DFT results

We ran HSE06+D3 on a two-dimensional (2D) nanosheet of As2S2Se (P2_1/c) (1 monolayer) and found that its ionization potential is 6.23 eV.
When a neutral Cu interstitial in BaTlO6I (P312) (27-atom cell) is calculated with HSE06 hybrid DFT (remark: doubtful: a label or description may not fit the structure that was computed), the calculated widest gap near the Fermi level is 2.326 eV and the calculated gap between filled and empty levels is 2.326 eV.
We ran DFT (PBEsol) on Ga substituting for Mg (site 2 of 5) in Mg14InSn (P4/mmm) (1 in 28) and found that its substitution energy is -0.30 eV.
When a neutral Mo vacancy in VMoF6 (R-3) (32-atom cell) is calculated with PBEsol+SOC, the net spin moment of the cell is 13.99 μB, the largest spin moment on one atom is 2.390 μB and the largest orbital moment on one atom, in size is 0.093 μB.
When substitutional Zn on the Al site (Zn_Al) (site 3 of 3) in scandium indium aluminum nitride Sc2InAl3N6 (Pmm2) (1 of 12 replaced) is calculated with HSE06 hybrid DFT, the calculated widest gap near the Fermi level is 1.546 eV, the calculated gap between filled and empty levels is 0.420 eV, the net spin moment of the cell is 1 μB and the largest spin moment on one atom is 0.194 μB.
When a CsCl-type LaAg(110) slab (Pm-3m) (13.3-Å-thick slab) is calculated with DFT (PBEsol), the surface energy is 0.85 J/m².
We ran r2SCAN+SOC on an intermetallic Ti2Ta(10-11) slab (P6/mmm) (11.3-Å-thick slab) (remark: doubtful: it includes the strain energy of another functional's geometry) and found that its surface energy is 2.34 J/m².
When Ag2SnSSe2 (Cmc2_1) is calculated with r2SCAN meta-GGA, the volume is 26.6 Å³ per atom.
We ran DD-RSH-CAM on substitutional Bi on the Te site (Bi_Te) (next to 1 Ag and 2 In) in silver indium aluminum telluride AgIn4AlTe8 (P-42m) (1 of 16 replaced) and found that its largest spin moment on one atom is 0.344 μB.
We ran r2SCAN+rVV10 on the (001) surface of gold bismuth arsenide AuBiAs (P2_13) (6.6-Å-thick slab) and found that its calculated smallest direct gap is 0.276 eV.
We ran DFT (PBEsol) on the neutral W vacancy (V_W) (site 2 of 2) in intermetallic Ta4W3Ru (Pmmm) (32 atoms per supercell, pure elements as reference) and found that its formation energy is 3.03 eV.
When intermetallic Y3Sc7 (C2/m) is calculated with r2SCAN meta-GGA, the lattice constant a is 17.27 Å, the lattice constant b is 4.787 Å, the lattice constant c is 6.761 Å, the density is 3.531 g/cm³, the mean distance to the nearest neighbour is 3.339 Å and the β of the conventional cell is 102.0 °.
When Na substituting for Ag in Ti2Ag (I4/mmm) (20% Na) is calculated with HISS, the density of states within about 0.4 eV of the Fermi level is 0.461 states/eV per atom.
When the neutral vanadium vacancy (Vac_V) (next to 3 S and 3 Se) in WVS3Se (P3m1) (36 atoms per supercell, pure elements as reference) is calculated with HSE06+D3(BJ) (remark: doubtful: it includes the strain energy of another functional's geometry), the formation energy is 5.26 eV.
We ran MACE-MPA-0 (machine-learned potential) on substitutional Al on the Mn site (Al_Mn) (site 2 of 2) in manganese bismuth sulfide MnBi2S4 (P-1) (1 of 4 replaced) (remark: not the ground state) and found that its substitution energy is -0.89 eV.
When an Y3Te2Se(001) slab (I4/mmm) (9.1-Å-thick slab) is calculated with DFT-LDA (remark: doubtful: it includes the strain energy of another functional's geometry), the surface energy is 0.42 J/m².